DFT (PBE) run on Al1 Ga1 N2 (space group P3m1, No. 156), +2% biaxial strain in the (0001) plane, other dimensions held finished: energy relative to the unstrained cell = 12.52 meV/atom, mean in-plane stress, positive in tension = 8.544 GPa
r2SCAN+D3(BJ) run on S3 Sb4 Te3 (space group C2/m, No. 12), +1% biaxial strain in the (001) plane finished: volume = 29.6 Å³/atom
DFT (PBE) run on Ge1 N8 Si5 (space group Pm, No. 6), -2.4% biaxial strain in the (001) plane finished: volume = 10.6 Å³/atom
DFT (LDA) run on WGeSi (space group P4mm) finished: volume = 14.0 Å³/atom